Calculated properties

a free-standing (100) film of 4 cation layers cut from polar orthorhombic (Pca21) HfO2, polar axis c, with 2 × (O replaced by 2 F) on each face per 25 Å² cell by r2SCAN+rVV10 (remark: not checked against measurements) => surface stress component parallel to the 5.01 Å lattice vector (positive = tensile) 0.41 N/m, diagonal component of the surface stress tensor perpendicular to the 5.01 Å lattice vector (tension taken as positive) -0.56 N/m, shear surface stress abs(f_12) (axis 1 along the 5.01 Å lattice vector) 0.72 N/m